Simulation summary

PBEsol predicts that a neutral Au vacancy (next to 2 Al and 6 Ga) in Au4Ga7Al [Amm2] (24-atom cell) has a mean radial shift ⟨Δr⟩ of the defect's first neighbours (negative if inward) of -0.193 Å and a largest atomic shift in the host crystal of 0.303 Å.
PBE gives V$_{\mathrm{Al}}^{0}$ (next to 4 P) in Al$_2$PAs [R3m, #160] (supercell of 32 atoms) (remark: doubtful: the cell, or its vacuum, may be too small for this result) a mean radial shift ⟨Δr⟩ of the defect's first neighbours (negative if inward) of 0.309 Å and a largest atomic shift in the host crystal of 0.899 Å.
PBEsol gives V$_{\mathrm{Ga}}^{0}$ (next to 2 P and 2 Sb) in InGa$_2$PSb$_2$ [Imm2, #44] (supercell of 30 atoms) a mean radial shift ⟨Δr⟩ of the defect's first neighbours (negative if inward) of -0.241 Å and a largest atomic shift in the host crystal of 0.485 Å.
PBEsol predicts that V$_{\mathrm{Cu}}^{0}$ in Cu$_2$ZnSnS$_4$ [I-42m, #121] (supercell of 32 atoms) has a mean radial shift ⟨Δr⟩ of the defect's first neighbours (negative if inward) of -0.070 Å and a largest atomic shift in the host crystal of 0.071 Å.
r²SCAN predicts that a neutral Fe vacancy in Sr2FeH6 [Fm-3m] (36-atom cell) has a mean radial shift ⟨Δr⟩ of the defect's first neighbours (negative if inward) of 0.408 Å and a largest atomic shift in the host crystal of 0.408 Å.
PBEsol predicts that V$_{\mathrm{W}}^{0}$ in WP [I4$_1$md, #109] (supercell of 36 atoms) has a mean radial shift ⟨Δr⟩ of the defect's first neighbours (negative if inward) of -0.087 Å and a largest atomic shift in the host crystal of 0.115 Å.
PBEsol predicts that V$_{\mathrm{Pt}}^{0}$ in L10 FePt (supercell of 32 atoms) has a mean radial shift ⟨Δr⟩ of the defect's first neighbours (negative if inward) of -0.040 Å and a largest atomic shift in the host crystal of 0.060 Å.
PBEsol gives V$_{\mathrm{Ta}}^{0}$ (next to 4 Nb and 4 Ta) in Ta$_3$Nb [Fm-3m, #225] (supercell of 32 atoms) a mean radial shift ⟨Δr⟩ of the defect's first neighbours (negative if inward) of -0.154 Å and a largest atomic shift in the host crystal of 0.159 Å.
PBEsol gives a neutral Pd vacancy in Pd2Al3 [C2/m] (under -1.5% of biaxial strain in the (11-20) plane, 30-atom cell) a mean radial shift ⟨Δr⟩ of the defect's first neighbours (negative if inward) of -0.040 Å and a largest atomic shift in the host crystal of 0.132 Å.
PBEsol gives V$_{\mathrm{Si}}^{0}$ (site 1 of 2) in PbSiC$_2$ [P3m1, #156] (supercell of 32 atoms) a mean radial shift ⟨Δr⟩ of the defect's first neighbours (negative if inward) of 0.225 Å and a largest atomic shift in the host crystal of 0.388 Å.
PBE predicts that V$_{\mathrm{As}}^{0}$ in In$_3$P$_2$As [I-4m2, #119] (supercell of 30 atoms) has a mean radial shift ⟨Δr⟩ of the defect's first neighbours (negative if inward) of -0.335 Å and a largest atomic shift in the host crystal of 0.404 Å.
PBE gives V$_{\mathrm{Ga}}^{0}$ (site 1 of 3) in Ga$_3$AlAs$_4$ [Cm, #8] (supercell of 32 atoms) a mean radial shift ⟨Δr⟩ of the defect's first neighbours (negative if inward) of -0.172 Å and a largest atomic shift in the host crystal of 0.195 Å.
PBEsol predicts that V$_{\mathrm{Ga}}^{0}$ in GaAlN$_2$ [P3m1, #156] (supercell of 36 atoms) has a mean radial shift ⟨Δr⟩ of the defect's first neighbours (negative if inward) of 0.169 Å and a largest atomic shift in the host crystal of 0.189 Å.
PBEsol predicts that Si$_{\mathrm{C}}^{0}$ (site 1 of 3) in moissanite-6H (SiC) (supercell of 48 atoms) has a mean radial shift ⟨Δr⟩ of the defect's first neighbours (negative if inward) of 0.233 Å and a largest atomic shift in the host crystal of 0.312 Å.
PBE predicts that a neutral S_{Se} center in Cd3 S1 Se1 Te1 [Imm2] (30-atom supercell) has a mean radial shift ⟨Δr⟩ of the defect's first neighbours (negative if inward) of -0.090 Å and a largest atomic shift in the host crystal of 0.103 Å.
PBE predicts that Si$_{\mathrm{Ge}}^{0}$ in Ge$_3$Si$_3$N$_8$ [P-6, #174] (supercell of 28 atoms) has a mean radial shift ⟨Δr⟩ of the defect's first neighbours (negative if inward) of -0.087 Å and a largest atomic shift in the host crystal of 0.095 Å.
PBE gives V$_{\mathrm{C}}^{0}$ (site 2 of 2) in TaC [P6$_3$mc, #186] (supercell of 32 atoms) a mean radial shift ⟨Δr⟩ of the defect's first neighbours (negative if inward) of -0.207 Å and a largest atomic shift in the host crystal of 0.229 Å.
r²SCAN predicts that V$_{\mathrm{Ta}}^{0}$ (site 1 of 2) in KLiTa$_2$O$_6$ [R3, #146] (supercell of 30 atoms) has a mean radial shift ⟨Δr⟩ of the defect's first neighbours (negative if inward) of 0.366 Å and a largest atomic shift in the host crystal of 0.921 Å.
PBEsol gives As$_{\mathrm{Ga}}^{0}$ (site 2 of 2) in Ga$_2$AlAs$_3$ [P3m1, #156] (biaxially strained by +3% in the (0001) plane ({111} in cubic notation), cell of 24 atoms) a mean radial shift ⟨Δr⟩ of the defect's first neighbours (negative if inward) of 0.087 Å and a largest atomic shift in the host crystal of 0.120 Å.
r²SCAN predicts that P$_{\mathrm{In}}^{0}$ (site 3 of 4) in In$_4$Ga$_3$P$_6$As [Cm, #8] (supercell of 28 atoms) has a mean radial shift ⟨Δr⟩ of the defect's first neighbours (negative if inward) of -0.111 Å and a largest atomic shift in the host crystal of 0.292 Å.
r²SCAN predicts that V$_{\mathrm{Br}}^{0}$ in wurtzite LiBr (supercell of 36 atoms) has a mean radial shift ⟨Δr⟩ of the defect's first neighbours (negative if inward) of -0.156 Å and a largest atomic shift in the host crystal of 0.167 Å.
PBEsol gives a neutral In vacancy in InAlO3 [P63/mmc] (30-atom cell) a mean radial shift ⟨Δr⟩ of the defect's first neighbours (negative if inward) of 0.233 Å and a largest atomic shift in the host crystal of 0.234 Å.
r²SCAN gives V$_{\mathrm{Ti}}^{0}$ in Hf$_4$TiC$_5$ [R-3m, #166] (supercell of 40 atoms) a mean radial shift ⟨Δr⟩ of the defect's first neighbours (negative if inward) of 0.088 Å and a largest atomic shift in the host crystal of 0.092 Å.
r²SCAN+D3(BJ) predicts that a neutral Te-on-Se antisite (site 4 of 6) in HfTaSe3Te [Pm] (24-atom cell) has a mean radial shift ⟨Δr⟩ of the defect's first neighbours (negative if inward) of 0.056 Å and a largest atomic shift in the host crystal of 0.071 Å.